| Crystal | Space group | System | Functional | Remark | Result |
|---|---|---|---|---|---|
| YKS₂ | #166 | - | LDA | without LO-TO splitting | highest Γ-point phonon frequency 276 1/cm |
| In₂Se₂S | #8 | - | HSE06+D3(BJ) | without LO-TO splitting | highest Γ-point phonon frequency 316 1/cm |
| CaZn2P2 | P-3m1 | +1.5% biaxial strain in the (0001) plane | HSE06@PBE | - | calculated direct gap E_g,dir 1.614 eV |
| SnSiC | P-3m1 | -3% uniaxial strain along [1-100] | SOGGA | - | atomic volume 17.2 Å^3/atom |
| InBa₅ | #123 | -1.2% biaxial strain in the (100) plane | rev-vdW-DF2 | - | calculated band gap E_g 0.00 eV |
| HfV3C2N2 | P3m1 | - | MACE-MPA-0 (machine-learned potential) | without LO-TO splitting | highest Γ-point phonon frequency 545 1/cm |
| Zn3ScS4 | Cmmm | on the lattice of Mg3ScS4 | N12 | - | D(E) averaged from about 0.2 eV below to about 0.2 eV above E_F 0.386 states/eV per atom |
| Na2AgCl3 | Immm | - | HSE06 | - | calculated band gap E_g 3.97 eV |